C26H16Se2 in P2_1/c by MS0 (remark: doubtful: it includes the strain energy of another functional's geometry) -> formation energy -0.02 eV/atom
Mg4Ir4Ga2SiGe in I4mm by HSE -> formation energy -0.60 eV/atom